[HSE06+D3(BJ)] C12H8AuN5O3 [C2], -0.75% equibiaxial strain in (001): calculated electronic band gap = 2.40 eV
[DFT-PBEsol] Nb1 O6 Ta1 V2 [R3], FM: density of electronic states g(E) within roughly 0.2 eV on either side of the Fermi level = 0.438 states/eV per atom, spin polarization P close to the Fermi level = -11.91 %, maximum local spin moment = 1.692 μ_B
[DFT-r2SCAN] In2PbZrO6 [R3]: photon energy at which the absorption coefficient reaches 10 μm⁻¹ = 3.376 eV, reflectance (589 nm) = 15.98 %, index of refraction at 589 nm = 2.332, k (589 nm) = 0.000, index of refraction at 193 nm = 2.286, k (193 nm) = 1.483
[DFT-PBEsol] As1 Au3 Ba2 Pb4 [P-4m2]: volume = 28.1 Å^3/atom
[AM05+U] Cl3 Np1 [P63/m], uniaxial [0001] strain of +0.5%: net magnetic moment μ = 1.00 Bohr magnetons per atom
[HSE12s] Ag7 Cu1 [Fmmm]: volume = 17.2 Å^3/atom
[LMBJ] Zn2HgS2Te [I-4m2]: hole effective mass (harmonic mean over directions) = 0.365 m₀
[DFT-HSE06] Mg2Be2Zn3S7 [Cm]: calculated electronic band gap = 4.16 eV
[DFT-HSE06] As2 N2 O1 S1 Th4 [C222]: formation energy = -1.90 eV atom⁻¹
[DFT-r2SCAN] Al4 Cd1 Se7 [C2/c]: volume = 26.4 Å^3/atom
[DFT-r2SCAN] ZnCuHf2O6 [R3]: net magnetic moment μ = 0.10 Bohr magnetons per atom
[DFT-HSE06] As3 K1 Mg4 [P4/mmm]: calculated smallest direct gap = 1.902 eV